Simulation summary

Within DFT (r2SCAN), the 189Os Mössbauer spectrum of Ho3Os4Si13 (Pm-3n) is found to have a nuclear quadrupole coupling constant of osmium of -0.99 mm/s, an electric field gradient (EFG) V$_{zz}$ at osmium nuclei of -1.40 ×10²¹ V/m² and a η$_Q$(Os) of 0.00.
Within r2SCAN+rVV10, the 189Os Mössbauer spectrum of Y6OsI10 (P-1) is found to have a nuclear quadrupole coupling constant of osmium of 73.28 mm/s, an electric field gradient (EFG) V$_{zz}$ at osmium nuclei of 103 ×10²¹ V/m² and a η$_Q$(Os) of 0.03.